{"compound": "rhombohedral Fe2NiTe3", "space_group": "R-3c", "method": "DFT-PBEsol", "E_form [eV per atom]": -0.1}
{"compound": "tetragonal Ga6MgZn", "space_group": "P4/mmm", "method": "DFT-r2SCAN", "lattice constant a [Å]": 4.031, "unit cell dimension c [Å]": 8.556, "ρ_calc [g/cc]": 6.067, "average nearest-neighbor distance [Å]": 2.851}
{"compound": "monoclinic CuSSe2SnY", "space_group": "Cc", "system": "biaxial ε_∥ = -1.2%, (100) plane", "method": "DFT-r2SCAN", "remark": "without LO-TO splitting", "top zone-centre optical mode [cm^-1]": 273}
{"compound": "tetragonal MoTa2", "space_group": "P4/nmm", "method": "DFT (LDA)", "volume per atom [Å³ per atom]": 16}
{"compound": "Mg3Ge2CN6", "space_group": "C2/m", "method": "DFT (LDA)", "directional harmonic mean hole mass ⟨1/m_h*⟩⁻¹ [mₑ]": 0.959}
{"compound": "rhombohedral Al2GaN4Sc", "space_group": "R3m", "method": "DFT-PBEsol", "remark": "without LO-TO splitting", "top zone-centre optical mode [cm^-1]": 781}
{"compound": "tetragonal BLi2S4Sc", "space_group": "I-4", "method": "DFT-PBEsol", "remark": "without LO-TO splitting", "top zone-centre optical mode [cm^-1]": 599}
{"compound": "stibnite antimony trisulfide", "space_group": "Pnma", "system": "biaxial ε_∥ = +4.5%, (001) plane", "method": "PET-OMat-S+D3(BJ) (machine-learned potential)", "min. optical phonon freq. at Γ (imag. as negative) [cm^-1]": 11.19}
{"compound": "tetragonal Al4RuSc5", "space_group": "P4/mmm", "method": "DFT-r2SCAN", "electronic DOS in a window of about ±0.2 eV centered on the Fermi energy [states/eV per atom]": 0.369}
{"compound": "tetragonal Al4GaP5", "space_group": "I-4m2", "method": "MACE-MPA-0 (machine-learned potential)", "E_form [eV per atom]": -0.6}
{"compound": "tetragonal Se3Sr4Te", "space_group": "P4/mmm", "method": "GW (G0W0 from HSE06)", "calculated E_g^dir [eV]": 3.614}
{"compound": "TiVZn4", "space_group": "P4/mmm", "method": "r2SCAN+SOC", "volume per atom [Å³ per atom]": 14}